{"formula": "SnSiO₄", "sg": "I4₁/a, tetragonal", "xc": "PBE", "calculated electronic band gap [eV]": 1.74}
{"formula": "KAlHf₂O₆", "sg": "P4/mmm, tetragonal", "xc": "r2SCAN", "conduction-band effective mass [mₑ]": 0.38}
{"formula": "In₆AlAs₄Sb₃", "sg": "Imm2, orthorhombic", "case": "-0.5% equibiaxial strain in (001)", "xc": "LDA", "maximum distance from In to its first-shell neighbors [Å]": 2.761, "(001) out-of-plane strain [%]": 0.575}
{"formula": "Co₃Ni₅B₄", "sg": "Amm2, orthorhombic", "xc": "PBE", "density of states N(E) averaged over approximately E_F ± 0.4 eV [states/eV per atom]": 0.910, "DOS spin polarization near E_F [%]": -21.23, "maximum local spin moment [μ_B]": 0.632}